Simulation summary

formula, space group, method, result
SrAl2As2O7, R32, r²SCAN, mean Sr on-site force constant 86 N/m; mean Al on-site force constant 471 N/m; mean As on-site force constant 423 N/m; mean O on-site force constant 266 N/m
Be2Si2As3P, C2, r²SCAN, mean Be on-site force constant 136 N/m; mean Si on-site force constant 235 N/m; mean As on-site force constant 202 N/m; mean P on-site force constant 213 N/m
half-Heusler TaRhSn, -, r²SCAN, mean Ta on-site force constant 215 N/m; mean Rh on-site force constant 238 N/m; mean Sn on-site force constant 196 N/m
Ag2GeTe3, Cmc21, r²SCAN+rVV10, mean Ag on-site force constant 53 N/m; mean Ge on-site force constant 148 N/m; mean Te on-site force constant 109 N/m
Sm-Mg-In compound SmMgIn, P-62m, r²SCAN, mean Sm on-site force constant 78 N/m; mean Mg on-site force constant 62 N/m; mean In on-site force constant 86 N/m
Y3Fe2Al3O12, Ia-3d, r²SCAN+U, mean Y on-site force constant 222 N/m; mean Fe on-site force constant 257 N/m; mean Al on-site force constant 434 N/m; mean O on-site force constant 230 N/m
Sr3US6 (strontium uranium sulfide), R-3c, r²SCAN+rVV10, mean Sr on-site force constant 69 N/m; mean U on-site force constant 365 N/m; mean S on-site force constant 98 N/m
Ca2GaMoO6 (calcium gallium molybdenum oxide), P2_1/c, r²SCAN+U, mean Ca on-site force constant 123 N/m; mean Ga on-site force constant 250 N/m; mean Mo on-site force constant 517 N/m; mean O on-site force constant 195 N/m